Simulation summary

Q: What does DFT (r2SCAN) give for Mg3Y4Ga (P4/mmm) (+1.5% biaxial strain in the (001) plane)?
A: The density of states within about 0.2 eV of the Fermi level is 0.892 states/eV per atom, the energy relative to the unstrained cell is 2.293 meV/atom and the mean in-plane stress, positive in tension is 0.988 GPa.

Task: estimate the DFT (PBEsol) result for rock salt NbC (Fm-3m).
Answer: density of states within about 0.2 eV of the Fermi level 0.359 states/eV per atom and mean Fermi velocity 8.190 10⁵ m/s

Q: What does DFT (LDA) give for AuCuZn2 (Pmmn) (-0.8% biaxial strain in the (001) plane)?
A: The density of states within about 0.2 eV of the Fermi level is 0.293 states/eV per atom.

Q: What does DFT (LDA) give for tetragonal CaPt2GaPb (P4/nmm) (ε_biax = -1.6% in the (001) plane)?
A: The density of states within about 0.2 eV of the Fermi level is 0.480 states/eV per atom.

Q: What does hybrid DFT (HSE06) give for NbPt2Se4Te2 (Cm)?
A: The density of states within about 0.2 eV of the Fermi level is 0.302 states/eV per atom.

Q: What does DFT (LDA) give for trigonal Nb3Co2NiSi3 (P3m1)?
A: The density of states within about 0.2 eV of the Fermi level is 0.449 states/eV per atom.

Task: estimate the r²SCAN+rVV10 result for rhombohedral CoPd2PtTe6 (R-3).
Answer: density of states within about 0.2 eV of the Fermi level 0.458 states/eV per atom

Task: estimate the rSCAN result for cubic Sn (Pm-3n) (remark: doubtful: the k-mesh, or the interpolation on it, may be too coarse).
Answer: density of states within about 0.2 eV of the Fermi level 0.573 states/eV per atom

Task: estimate the r²SCAN+rVV10 result for a sheet of WSnSeS3.
Answer: density of states within about 0.2 eV of the Fermi level 0.262 states/eV per atom

Q: What does hybrid DFT (HSE06) give for cubic FeCo4Pt (F-43m) (keeping the NbCo4Pt lattice)?
A: The density of states within about 0.2 eV of the Fermi level is 0.507 states/eV per atom, the spin polarisation near the Fermi level is -51.91 % and the largest spin moment on one atom is 3.411 μB.

Task: estimate the DFT (PBEsol) result for monoclinic ZrTi5Sn2O (Cm).
Answer: density of states within about 0.2 eV of the Fermi level 0.960 states/eV per atom

Task: estimate the DFT (r2SCAN) result for Fe4ZnGaN2 (P-6m2).
Answer: density of states within about 0.2 eV of the Fermi level 0.423 states/eV per atom, spin polarisation near the Fermi level -6.45 % and largest spin moment on one atom 2.708 μB

Q: What does DFT (PBEsol) give for orthorhombic VFeAs2 (Pmc2_1)?
A: The density of states within about 0.2 eV of the Fermi level is 0.724 states/eV per atom, the spin polarisation near the Fermi level is -12.58 %, the shear modulus (Hill average) is 90.91 GPa, the Young's modulus (Hill average) is 229.8 GPa, the largest spin moment on one atom is 1.157 μB and the Poisson's ratio (Hill average) is 0.264.

Task: estimate the DFT (r2SCAN) result for tetragonal RhPd4Zn5 (P4/mmm) (+3% uniaxial deformation along [001], cell otherwise fixed).
Answer: density of states within about 0.2 eV of the Fermi level 0.316 states/eV per atom, energy relative to the unstrained cell 8.419 meV/atom and uniaxial stress, positive in tension 6.157 GPa

Task: estimate the DFT (LDA) result for Hf5Te4 (I4/m) (+3% shear strain between [001] and [100]).
Answer: density of states within about 0.2 eV of the Fermi level 0.559 states/eV per atom

Q: What does r²SCAN+D3(BJ)-ATM give for orthorhombic Ti3Ir (Immm)?
A: The density of states within about 0.2 eV of the Fermi level is 0.974 states/eV per atom, the mean Fermi velocity is 2.941 10⁵ m/s and the energy relative to the Pm-3n structure is -1.78 meV/atom.

Q: What does WC give for hexagonal LuAu2 (P6/mmm) (+3.6% axial strain in the [0001] direction)?
A: The density of states within about 0.2 eV of the Fermi level is 0.589 states/eV per atom, the mean Fermi velocity is 6.044 10⁵ m/s and the uniaxial stress, positive in tension is 3.576 GPa.

Task: estimate the optB86b-vdW result for Zr5Zn2C3 (R-3m).
Answer: density of states within about 0.2 eV of the Fermi level 0.627 states/eV per atom

Q: What does DFT (r2SCAN) give for rhombohedral MoPdGe2Si2 (R-3m)?
A: The density of states within about 0.2 eV of the Fermi level is 0.508 states/eV per atom.

Task: estimate the DFT (r2SCAN) result for hexagonal TiCrP (P-62m) (ε_biax = +2.4% in the (0001) plane).
Answer: density of states within about 0.2 eV of the Fermi level 0.483 states/eV per atom, energy relative to the unstrained cell 18.92 meV/atom and mean in-plane stress, positive in tension 9.801 GPa

Task: estimate the DFT (r2SCAN) result for tetragonal Y2AgCd (P4/mmm).
Answer: density of states within about 0.2 eV of the Fermi level 0.698 states/eV per atom and mean Fermi velocity 4.048 10⁵ m/s

Task: estimate the DFT (r2SCAN) result for tetragonal Hf3Ga2 (P4/mbm) (ε_biax = +3% in the (001) plane).
Answer: density of states within about 0.2 eV of the Fermi level 0.866 states/eV per atom and mean in-plane stress, positive in tension 2.175 GPa

Task: estimate the DFT (PBEsol) result for Cd2LuPt (Cmcm) (on the lattice of Cd2LaPt).
Answer: density of states within about 0.2 eV of the Fermi level 0.472 states/eV per atom

Task: estimate the LAK result for YGa3 (Pm-3m) (-1% biaxial strain in the (001) plane).
Answer: density of states within about 0.2 eV of the Fermi level 0.389 states/eV per atom and mean Fermi velocity 7.597 10⁵ m/s

Task: estimate the DFT (LDA) result for CsMnVCl6 (P312).
Answer: density of states within about 0.2 eV of the Fermi level 0.778 states/eV per atom, spin polarisation near the Fermi level 100 % and largest spin moment on one atom 4.270 μB

Task: estimate the hybrid DFT (HSE06) result for Sc2SbAs (R-3m).
Answer: density of states within about 0.2 eV of the Fermi level 0.116 states/eV per atom

Task: estimate the DFT (r2SCAN) result for cubic Sc2Pd6B (Fm-3m) (remark: doubtful: the average over energy may be far from the value at the Fermi level itself, and can even change the other way).
Answer: density of states within about 0.2 eV of the Fermi level 0.685 states/eV per atom

Task: estimate the DFT (PBEsol) result for MgAuSb (F-43m) (+1% biaxial strain in the (001) plane).
Answer: density of states within about 0.2 eV of the Fermi level 0.183 states/eV per atom, mean Fermi velocity 7.014 10⁵ m/s, energy relative to the unstrained cell 1.184 meV/atom and mean in-plane stress, positive in tension 0.808 GPa

Task: estimate the PBEsol+SOC result for Ni5Ag2Sb (I4/mmm).
Answer: density of states within about 0.2 eV of the Fermi level 0.720 states/eV per atom

Q: What does DFT (PBEsol) give for monoclinic Co3Ni2Cu2 (C2/m)?
A: The density of states within about 0.2 eV of the Fermi level is 1.022 states/eV per atom, the spin polarisation near the Fermi level is -67.38 % and the largest spin moment on one atom is 1.637 μB.

Task: estimate the rev-vdW-DF2 result for ZnSnS (Cmcm) (at 1 GPa).
Answer: density of states within about 0.2 eV of the Fermi level 0.254 states/eV per atom

Q: What does DFT (PBEsol) give for cubic CeIr3B (Pm-3m) ((001) in-plane biaxial strain of -2.4%, no out-of-plane cell relaxation) (remark: doubtful)?
A: The density of states within about 0.2 eV of the Fermi level is 1.559 states/eV per atom.